1. CeNaON (R-3m): r2SCAN shortest Ce–N bond length 2.27 Å, shortest Na–O bond length 2.32 Å